{"formula": "clean (110) facet of W", "case": "reaction Hf(NMe2)4 → C8H23HfN4* + H* (by C-H scission; Hf(NMe2)4 = tetrakis(dimethylamido)hafnium) at a full inhibitor layer of acetic acid (bound by AcOH → C2H3O2* + ½ H2; 7.4 per nm²), less one molecule per cell,, 1.48 nm² cell", "xc": "r2SCAN+rVV10", "dTS(C–H), reacting atoms [Å]": 1.98, "dTS(H–W), reacting atoms [Å]": 1.82, "dTS(C–W), reacting atoms [Å]": 3.62}